Computed values

When the (110) face of tetragonal RuIr₄ intermetallic (I4/m, tetragonal) (film thickness 12.8 Å) is calculated with SCAN+rVV10, the N(E) within ~0.2 eV of E_F is 0.990 states/eV per atom.
We ran r2SCAN+D3(BJ) on tetragonal gold indium antimonide Au₃InSb₂ (110) (I4/mmm, tetragonal) (film thickness 8.4 Å) (remark: doubtful) and found that its N(E) within ~0.2 eV of E_F is 0.429 states/eV per atom.
We ran r²SCAN on orthorhombic barium strontium gallium silicide BaSr₂Ga₂Si₂ (Immm, orthorhombic) and found that its N(E) within ~0.2 eV of E_F is 0.295 states/eV per atom.
We ran PBEsol on a (100)-oriented film of Pd₂Zn₅ intermetallic (t ≈ 13 Å, outermost Zn atoms replaced with Li) and found that its N(E) within ~0.2 eV of E_F is 0.335 states/eV per atom.
We ran PBEsol on the (100) face of monoclinic ScAu₈Ag₂ intermetallic (C2/m, monoclinic) (film thickness 14.3 Å) and found that its N(E) within ~0.2 eV of E_F is 0.297 states/eV per atom.
When a (0001)-oriented film of TaNi₃ intermetallic (t ≈ 13 Å, outermost Ni atoms replaced with Cu) is calculated with LDA, the N(E) within ~0.2 eV of E_F is 1.026 states/eV per atom.
When the (110) surface of HfZr2TiN4 (P4mm) (4.5 Å film) is calculated with PBEsol, the N(E) within ~0.2 eV of E_F is 0.485 states/eV per atom.
We ran PBEsol on tetragonal MgTiAu₄ intermetallic (P4/mmm, tetragonal) and found that its N(E) within ~0.2 eV of E_F is 0.729 states/eV per atom.
When the (100) face of tetragonal Fe₃Pt intermetallic (I4/mmm, tetragonal) (film thickness 9.1 Å) is calculated with HSE06 (remark: doubtful: the run may have ended in a false, metastable or unconverged electronic or spin state), the N(E) within ~0.2 eV of E_F is 0.305 states/eV per atom, the degree of spin polarisation around E_F is -29.47 % and the largest local spin magnetic moment μ_spin is 3.427 μB.
When the (110) surface of Mg4ZnSn3 (P4/mmm) (9.1 Å film) is calculated with rev-vdW-DF2 (remark: doubtful), the N(E) within ~0.2 eV of E_F is 0.271 states/eV per atom.
When orthorhombic Ti₆CO₂ (001) (Pnnm, orthorhombic) (film thickness 13.3 Å) is calculated with PBEsol, the N(E) within ~0.2 eV of E_F is 0.776 states/eV per atom.
We ran LDA on tetragonal gold gallium tin antimonide Au₄GaSnSb₂ (100) (I4/mmm, tetragonal) (film thickness 5.6 Å) (remark: doubtful) and found that its N(E) within ~0.2 eV of E_F is 0.542 states/eV per atom.
When the (110) face of cubic Mg₂ScPd intermetallic (F-43m, cubic) (film thickness 4.7 Å) is calculated with r²SCAN, the N(E) within ~0.2 eV of E_F is 1.046 states/eV per atom.
When Rh4NiIn5 (P4/mmm) is calculated with LDA, the N(E) within ~0.2 eV of E_F is 0.466 states/eV per atom.
When tetragonal CaCu₄Zn₄ intermetallic (I4/m, tetragonal) is calculated with HSE06, the N(E) within ~0.2 eV of E_F is 0.305 states/eV per atom.
We ran PBEsol on TiTa (Cmmm) and found that its N(E) within ~0.2 eV of E_F is 1.823 states/eV per atom.
When the (101) face of tetragonal VW₂Cr₃ intermetallic (P4/mmm, tetragonal) (film thickness 11.2 Å) is calculated with HISS, the N(E) within ~0.2 eV of E_F is 0.497 states/eV per atom.
When monoclinic strontium lanthanum oxide SrLaO₄ (Cm, monoclinic) is calculated with r²SCAN, the N(E) within ~0.2 eV of E_F is 1.166 states/eV per atom.
We ran optPBE-vdW on the (010) face of monoclinic Ag₂In₅Sn intermetallic (Cm, monoclinic) (film thickness 4.8 Å) (remark: doubtful) and found that its N(E) within ~0.2 eV of E_F is 0.412 states/eV per atom.
When the (110) surface of MnP-type ZrTe (Pnma) (8.3 Å film) is calculated with r2SCAN+D3(BJ)-ATM+SOC, the N(E) within ~0.2 eV of E_F is 0.682 states/eV per atom.
We ran HSEsol on the (100) face of tetragonal Pd₈Au intermetallic (I4/mmm, tetragonal) (film thickness 8.3 Å) and found that its N(E) within ~0.2 eV of E_F is 1.058 states/eV per atom.
When the (100) face of tetragonal RhCo₂Ni intermetallic (I4/mmm, tetragonal) (film thickness 5.4 Å) is calculated with r²SCAN, the N(E) within ~0.2 eV of E_F is 0.928 states/eV per atom, the degree of spin polarisation around E_F is -75.11 % and the largest local spin magnetic moment μ_spin is 2.169 μB.
We ran PBEsol on tetragonal YMnSiN (100) (P4/nmm, tetragonal) (film thickness 5.4 Å) and found that its N(E) within ~0.2 eV of E_F is 0.619 states/eV per atom, its degree of spin polarisation around E_F is -5.74 % and its largest local spin magnetic moment μ_spin is 2.421 μB.
We ran TM on a sheet of 1T-Ta2CS2 (P-3m1) (2 layers) and found that its N(E) within ~0.2 eV of E_F is 0.277 states/eV per atom.